Zn₅SSe₃Te (Imm2, orthorhombic), (001) plane strained biaxially by -1.5%
functional: GGA-PBEsol
average volume per atom: 22.5 Å³ per atom